At the a symmetry test for piezoelectricity level, Sr2H3I in P-3m1 shows a max. harvester FoM e31,f²/ε of 0.0 GPa, a hydrostatic piezoelectric coefficient dh of 0.0 pC/N, a maximum shear piezoelectric coefficient of 0.0 pC/N and a largest squared coupling factor of the thickness-shear mode of 0.0 %.
According to a symmetry test for piezoelectricity, sodium iodide in P63/mmc has a max. harvester FoM e31,f²/ε of 0.0 GPa, a hydrostatic piezoelectric coefficient dh of 0.0 pC/N, a maximum shear piezoelectric coefficient of 0.0 pC/N and a largest squared coupling factor of the thickness-shear mode of 0.0 %.
According to a symmetry test for piezoelectricity, dilithium phosphate in Pnma has a max. harvester FoM e31,f²/ε of 0.0 GPa, a hydrostatic piezoelectric coefficient dh of 0.0 pC/N, a maximum shear piezoelectric coefficient of 0.0 pC/N and a largest squared coupling factor of the thickness-shear mode of 0.0 %.
At the a symmetry test for piezoelectricity level, TiSnO4 in Cmmm shows a max. harvester FoM e31,f²/ε of 0.0 GPa, a hydrostatic piezoelectric coefficient dh of 0.0 pC/N, a maximum shear piezoelectric coefficient of 0.0 pC/N and a largest squared coupling factor of the thickness-shear mode of 0.0 %.
According to DFT-r2SCAN, LiSnBr3 in R3c has a max. harvester FoM e31,f²/ε of 4.4 GPa.
According to a symmetry test for piezoelectricity, W4Rb2O13 in P21/c has a max. harvester FoM e31,f²/ε of 0.0 GPa, a hydrostatic piezoelectric coefficient dh of 0.0 pC/N, a maximum shear piezoelectric coefficient of 0.0 pC/N and a largest squared coupling factor of the thickness-shear mode of 0.0 %.
According to a symmetry test for piezoelectricity, calcium imide in Pnma has a max. harvester FoM e31,f²/ε of 0.0 GPa, a hydrostatic piezoelectric coefficient dh of 0.0 pC/N, a maximum shear piezoelectric coefficient of 0.0 pC/N and a largest squared coupling factor of the thickness-shear mode of 0.0 %.
At the DFT-PBEsol level, Na5SbS4Br2 in Amm2 shows a max. harvester FoM e31,f²/ε of 9.6 GPa.